Simulation summary

1. Ga5Zn [Cmmm]: PBEsol volume per atom 17 Å3/atom
2. CoScF6 [R-3], using the TlCoF6 cell parameters: r2SCAN nearest-neighbor distance averaged over all atoms 1.928 Å, mean distance between the scandium site and the 6 closest atoms 2.033 Å
3. Ta3B2 [P4/mbm], -4.5% (110) biaxial strain: SG4 volume per atom 12 Å3/atom
4. Co3Si [Cmcm]: OFR2 (remark: doubtful: it includes the strain energy of another functional's geometry) energy relative to the P63/mmc phase -82.99 meV atom⁻¹